Within r2SCAN+rVV10, the Siᵢ defect in Sn₅Te₇ (space group C2/m) is found to have an interstitial silicon binding energy of -0.54 eV, a partial atomic volume of a single added Si atom of 45.6 Å^3 and a change in total cell magnetisation on addition of one silicon atom of 0.00 μ_B.
Within r²SCAN, the Siᵢ defect in Sc₈ZrN₆ (space group R-3) is found to have an interstitial silicon binding energy of -0.23 eV, a partial atomic volume of a single added Si atom of 20.6 Å^3 and a change in total cell magnetisation on addition of one silicon atom of 0.00 μ_B.
The Siᵢ defect in Hf₂AlN MAX phase was studied in r²SCAN, where its interstitial silicon binding energy equals 0.05 eV, its partial atomic volume of a single added Si atom equals 6.1 Å^3 and its change in total cell magnetisation on addition of one silicon atom equals 0.00 μ_B.
Within r²SCAN, the Siᵢ defect in RbFe₂P₂ (space group I4/mmm) (remark: may include the filling of a band) is found to have an interstitial silicon binding energy of -2.55 eV.
Within r²SCAN, the Siᵢ defect in Hf₃Zn₃N (space group Fd-3m) (remark: with the framework broken) is found to have an interstitial silicon binding energy of -2.42 eV.
Within r²SCAN, the Siᵢ defect in Ba₄Nb₁₄O₂₃ (space group Cmmm) is found to have an interstitial silicon binding energy of -4.26 eV, a partial atomic volume of a single added Si atom of 10.5 Å^3 and a change in total cell magnetisation on addition of one silicon atom of 0.00 μ_B.
Within r²SCAN, the Siᵢ defect in Ti₄GeSi₃ (space group P2₁/m) is found to have an interstitial silicon binding energy of -3.60 eV, a partial atomic volume of a single added Si atom of 17.6 Å^3 and a change in total cell magnetisation on addition of one silicon atom of 0.00 μ_B.